Computed values

- tetragonal Fe2B [I4/mcm], at 8 GPa: optB88-vdW net magnetization 1.18 μB per atom [observed: Fe2B (I4/mcm) at ambient pressure: saturation moment per atom 1.27 μB (0 K, absolute saturation)]